Calculated properties

r2SCAN meta-GGA run on TiTaN [P21/m] finished: cell volume per atom = 12.8 Å³/atom
r2SCAN, against HSE06's band edges run on Bi2MgS4 [Fd-3m], Pb on Bi's site finished: acceptor level above the VBM = 0.63 eV, energy separation between the deepest defect level and the nearest band edge = 0.63 eV, classical capture barrier = 1.01 eV
r2SCAN meta-GGA run on triclinic ScTi9N9 [P-1, No. 2] finished: cell volume per atom = 10.1 Å³/atom
r2SCAN meta-GGA run on tetragonal ZrCo2Al5 [I4/mmm, No. 139], (116) surface plane finished: E_vac − EF = 4.23 eV